OH adsorption complex on clean Cu(111), intact molecule, surface coverage 1.14 nm^-2
functional: RPBE
shortest interfacial O-Cu bond, adsorbate O to substrate Cu: 2.06 Å